Calculated properties

compound & symmetry & case & theory & result \\
\hline
intermetallic WMoPt₄ & P4/mmm, tetragonal & under uniaxial strain of +2.4% in the [001] direction, other dimensions fixed & r²SCAN & mean distance to the nearest neighbour 2.759 Å; shortest distance from W to its first shell of neighbours 2.759 Å; longest distance from W to its first shell of neighbours 2.759 Å \\
Ga₂BP₃ & P3m1, trigonal & under uniaxial strain of +2.4% in the [0001] direction, other dimensions fixed & r²SCAN & mean distance to the nearest neighbour 2.179 Å; shortest distance from P to its first shell of neighbours 1.986 Å; longest distance from P to its first shell of neighbours 2.396 Å \\
Ti₆Al₃C₂N & Cm, monoclinic & +2.4% biaxial (010) strain at constant perpendicular cell length & r²SCAN & mean distance to the nearest neighbour 2.305 Å; shortest distance from C to its first shell of neighbours 2.101 Å; longest distance from C to its first shell of neighbours 2.140 Å \\
anatase titanium dioxide & - & under uniaxial strain of +1.5% in the [110] direction, other dimensions fixed & r²SCAN & mean distance to the nearest neighbour 1.951 Å; shortest distance from O to its first shell of neighbours 1.951 Å; longest distance from O to its first shell of neighbours 1.989 Å \\
Hg5S4Se & I4/mmm & on the lattice of Pb5S4Se & r²SCAN & mean distance to the nearest neighbour 2.677 Å; mean distance from the Hg site to its 6 nearest neighbours 3.010 Å \\
intermetallic Nb₃TiRh₂ & P4mm, tetragonal & keeping the Hf₃TiRh₂ lattice & r²SCAN & mean distance to the nearest neighbour 2.786 Å; mean distance from the Nb site to its first shell of neighbours 3.027 Å \\
PbSn2ZnS4 & Cm & +3% biaxial strain in the (100) plane, other dimensions held & r²SCAN & mean distance to the nearest neighbour 2.494 Å; shortest distance from Pb to its first shell of neighbours 2.739 Å; longest distance from Pb to its first shell of neighbours 3.481 Å \\
alpha-MgCl2 & R-3m & +3.6% shear strain between [1-100] and [11-20] & HSE06+D3 & mean distance to the nearest neighbour 2.474 Å; shortest distance from Mg to its first shell of neighbours 2.474 Å; longest distance from Mg to its first shell of neighbours 2.523 Å \\
intermetallic SrZrCu₂Zn₂ & P3̄m1, trigonal & keeping the SrZrPt₂Zn₂ lattice & r²SCAN & mean distance to the nearest neighbour 2.741 Å; mean distance from the Cu site to its 7 nearest neighbours 2.683 Å \\
magnesium tin mercury sulfide (MgSn₂HgS₄) & P2/m, monoclinic & keeping the MgSn₂HgSe₄ lattice & GGA-PBEsol & mean distance to the nearest neighbour 2.826 Å; mean distance from the S site to its 6 nearest neighbours 2.890 Å \\
strontium manganese oxide (Sr₂MnO₃) & Immm, orthorhombic & under uniaxial strain of +1% in the [010] direction, other dimensions fixed & r²SCAN & mean distance to the nearest neighbour 2.145 Å; shortest distance from O to its first shell of neighbours 1.956 Å; longest distance from O to its first shell of neighbours 1.966 Å \\
indium aluminum phosphide (In₇AlP₈) & R3m, rhombohedral & keeping the In₇AlAs₈ lattice & r²SCAN & mean distance to the nearest neighbour 2.602 Å; mean distance from the P site to its 4 nearest neighbours 2.623 Å \\
intermetallic W₃Ti & Pmm2, orthorhombic & keeping the W₃Mo lattice & r²SCAN & mean distance to the nearest neighbour 2.588 Å; mean distance from the Ti site to its first shell of neighbours 2.883 Å \\
lanthanum aluminum sulfide (La₂Al₂S) & R3̄m, rhombohedral & keeping the La₂Al₂Se lattice & r²SCAN & mean distance to the nearest neighbour 2.864 Å; mean distance from the S site to its 6 nearest neighbours 3.071 Å \\
eta-AuSn₄ & Ccce, orthorhombic & under uniaxial strain of +1.6% in the [100] direction, other dimensions fixed & r²SCAN & mean distance to the nearest neighbour 2.906 Å; shortest distance from Sn to its first shell of neighbours 2.906 Å; longest distance from Sn to its first shell of neighbours 3.088 Å \\
Be₂Cd₂ZnHgS₆ & Cm, monoclinic & +2.25% [100]/[010] shear strain & r²SCAN & mean distance to the nearest neighbour 2.279 Å; shortest distance from Cd to its first shell of neighbours 2.475 Å; longest distance from Cd to its first shell of neighbours 2.536 Å \\
strontium calcium gallium nitride (Sr₂CaGaN₃) & P4/mmm, tetragonal & +1.8% [110]/[001] shear strain & r²SCAN & mean distance to the nearest neighbour 2.161 Å; shortest distance from Sr to its first shell of neighbours 2.395 Å; longest distance from Sr to its first shell of neighbours 2.688 Å \\
intermetallic ScCo₄Zn & F4̄3m, cubic & under uniaxial strain of +4.5% in the [111] direction, other dimensions fixed & r²SCAN & mean distance to the nearest neighbour 2.537 Å; shortest distance from Zn to its first shell of neighbours 2.804 Å; longest distance from Zn to its first shell of neighbours 3.009 Å \\
Pb₂TiSe₂S₂ & Fmm2, orthorhombic & keeping the Cd₂TiSe₂S₂ lattice & r²SCAN & mean distance to the nearest neighbour 2.418 Å; mean distance from the Pb site to its 4 nearest neighbours 2.766 Å \\
lithium iridium bismuth oxide (LiIrBi₂O₆) & R3, rhombohedral & -3.6% biaxial (112̄0) strain at constant perpendicular cell length & r²SCAN & mean distance to the nearest neighbour 2.029 Å; shortest distance from O to its first shell of neighbours 1.952 Å; longest distance from O to its first shell of neighbours 2.000 Å \\
intermetallic TaNi & P4/nmm, tetragonal & keeping the TaPd lattice & r²SCAN & mean distance to the nearest neighbour 2.672 Å; mean distance from the Ni site to its 14 nearest neighbours 2.926 Å \\
intermetallic LaPd₂Ga & R3̄m, rhombohedral & keeping the LaNi₂Ga lattice & r²SCAN & mean distance to the nearest neighbour 2.620 Å; mean distance from the Pd site to its 10 nearest neighbours 2.787 Å \\
intermetallic CaZn₂Al & R3̄m, rhombohedral & keeping the CaCu₂Al lattice & r²SCAN & mean distance to the nearest neighbour 2.656 Å; mean distance from the Zn site to its 7 nearest neighbours 2.691 Å \\
Sc₆P₃TeSe₂ & C2/m, monoclinic & keeping the Sc₆As₃TeSe₂ lattice & r²SCAN & mean distance to the nearest neighbour 2.685 Å; mean distance from the P site to its 6 nearest neighbours 2.659 Å \\
platinum titanium niobium sulfide (PtTiNb₂S₈) & P3m1, trigonal & +2.4% biaxial (0001) strain at constant perpendicular cell length & r2SCAN+D3(BJ) & mean distance to the nearest neighbour 2.456 Å; shortest distance from Nb to its first shell of neighbours 2.500 Å; longest distance from Nb to its first shell of neighbours 2.502 Å \\
intermetallic HfNbFe & Imma, orthorhombic & keeping the TaNbFe lattice & r²SCAN & mean distance to the nearest neighbour 2.584 Å; mean distance from the Hf site to its 16 nearest neighbours 3.025 Å \\
InGeS & P4/nmm, tetragonal & keeping the YGeS lattice & GGA-PBEsol & mean distance to the nearest neighbour 2.681 Å; mean distance from the In site to its 9 nearest neighbours 2.961 Å \\
TaNiP & P63/mmc & on the lattice of HfNiP & r²SCAN & mean distance to the nearest neighbour 2.359 Å; mean distance from the Ta site to its 12 nearest neighbours 2.802 Å \\
LaFBr₂ & P6₃/mmc, hexagonal & keeping the LaFI₂ lattice & HSE06+D3 & mean distance to the nearest neighbour 2.808 Å; mean distance from the Br site to its 6 nearest neighbours 3.142 Å \\
cadmium mercury oxide (CdHg₃O₄) & Pm, monoclinic & +2% biaxial (010) strain at constant perpendicular cell length & r2SCAN+D3(BJ) & mean distance to the nearest neighbour 2.056 Å; shortest distance from O to its first shell of neighbours 2.022 Å; longest distance from O to its first shell of neighbours 2.146 Å \\
TaNbO₂Br₄I₂ & Cm, monoclinic & under uniaxial strain of +1.6% in the [001] direction, other dimensions fixed & r2SCAN+D3(BJ) & mean distance to the nearest neighbour 2.329 Å; shortest distance from Br to its first shell of neighbours 2.436 Å; longest distance from Br to its first shell of neighbours 2.446 Å \\
orthorhombic germanium monosulfide & Pnma, orthorhombic & under uniaxial strain of +1.6% in the [001] direction, other dimensions fixed & r2SCAN+rVV10 & mean distance to the nearest neighbour 2.425 Å; shortest distance from S to its first shell of neighbours 2.425 Å; longest distance from S to its first shell of neighbours 2.440 Å \\